a free-standing (-111) film of 6 cation layers cut from monoclinic (P21/c) HfO2 (with 2 H2O taken up on each face, doped with 1 La for Hf and 1 interstitial H per 44 Å² cell, dopants in the outermost cation layer) was studied in r²SCAN on r²SCAN+rVV10 geometries (remark: not checked against measurements), where its dopant solution energy (H2O and hexagonal La2O3 consumed, monoclinic HfO2 formed) equals -0.658 eV per La.
a substrate-free Hf0.5Zr0.5O2 film with a thickness of 6 cation layers, cut parallel to the (010) plane of the polar Pca21 crystal (polar axis c, Hf and Zr in alternate planes, 2×1 cell, bare, doped with 2 La for Hf and 1 O vacancy per 53 Å² cell, dopants in the middle layers) was studied in one-shot HSE06 on r²SCAN+rVV10 orbitals and geometries (remark: not checked against measurements; the doped film is only metastable), where its solution energy (hexagonal La2O3 consumed, monoclinic HfO2 formed) equals 0.027 eV per La.